First-principles data

## RhAsTe, (001)-cut slab, t ≈ 12 Å, outermost As atoms replaced with Sb
WC results
calculated direct band gap: 0.285 eV

## SrGeN2 (I-42d), (110) surface, 4.0 Å film
HSE06 hybrid DFT results
electron affinity (EA): 1.83 eV

## Pd2In (Pnma), substitutional gold impurity at the palladium site (Au_Pd) (site 1 of 2), sublattice concentration 1/16
r2SCAN meta-GGA results
density of states N(E) averaged over approximately EF ± 0.4 eV: 0.350 states/eV per atom

## Ba5SrO6 (C2/m)
HSE06 hybrid DFT results
E_form: -2.58 eV atom⁻¹

## WCu4Al3 (P4/mmm), (110) surface plane, 5.8 Å thick
HSEsol results
density of states N(E) averaged over approximately EF ± 0.2 eV: 0.264 states/eV per atom

## Hf4SeS3Te4 (Cm)
PET-MAD-S 1.6 (machine-learned potential) results
remark: doubtful: it includes the strain energy of another functional's geometry
mixing energy relative to HfSTe and HfSeTe in the P2/m structure: 1.297 meV/atom

## Cs2PbGeBr6 (Fm-3m)
HSE06 hybrid DFT results
calculated max. energy gap near EF: 1.737 eV
calculated ε(lowest unoccupied) − ε(highest occupied): 1.737 eV

## Pt5Zn2Al (Pbam), substitutional gold impurity at the platinum site (Au_Pt) (next to 1 Al, 7 Pt and 4 Zn), sublattice concentration 1/20
DFT (PBEsol) results
density of states N(E) averaged over approximately EF ± 0.4 eV: 0.342 states/eV per atom